First-principles data

compound & case & theory & remark & result \\
\hline
Cu(hfac)(vtms) adsorbed on Al-terminated θ-CuAl2(001) precovered with 5.5 C2H5 per nm² & 1.83 nm² cell, hfac: hexafluoroacetylacetonate, vtms: vinyltrimethylsilane, SiC5H12 & r2SCAN+rVV10//rev-vdW-DF2 & the same calculation in rev-vdW-DF2 missed its lab check on clean surfaces; the surface itself rearranges; it may split as it lands & adsorption energy (negative if bound) -0.90 eV \\
the reactant complex of the gas-phase silylation Cu(iPr-amd) + SiH2Cl2 → Cu(SiHCl2) + HiPr-amd & singlet; HiPr-amd: N,N'-diisopropylacetamidine, iPr-amd: N,N'-diisopropylacetamidinate & PBE0-D3(BJ)//ωB97X-D3(BJ) & not checked against measurements & enthalpy at 298 K relative to the separated reactants -100.0 kJ/mol \\